First-principles data

LuMoO4 in C2/c, 300 K
functional: r²SCAN+U
κL along a: 6.5 W m⁻¹ K⁻¹
b-axis lattice thermal conductivity: 4.9 W m⁻¹ K⁻¹
phonon thermal conductivity parallel to c: 6.4 W m⁻¹ K⁻¹